Computed values

| compound | system | theory | shortest Zn-Rh distance from the solute [Å] | Bader charge of the Zn solute [e] | Voronoi volume of the Zn solute [Å³] |
|---|---|---|---|---|---|
| Rh Σ5 (001) twist GB (fcc) with Zn | lowest-energy site, one solute atom per 0.72 nm² | r2SCAN | 2.46 | 0.47 | 14.6 |